formula & case & theory & remark & net growth per cycle of niobium at a deposition temperature of 400 °C [atoms/nm²] & net growth per cycle of silicon at a deposition temperature of 400 °C [atoms/nm²] \\
\hline
thermal ALD of NbSi₂ on Si-terminated NbSi₂(101̄2) using NbI₅ and then Si₃H₈ & doses: 10 Pa for 2 s then 100 Pa for 10 s, with 5 s purges & a mean-field microkinetic model on RPBE//rev-vdW-DF2 (worse than guessing on published processes) & this model missed its lab check; saturation is unsure, as dense layers rebuild the surface; etching; that may be false, as this functional puts deposition too far uphill; the amount may depend on the film's assumed reach & -5.0 & -10 \\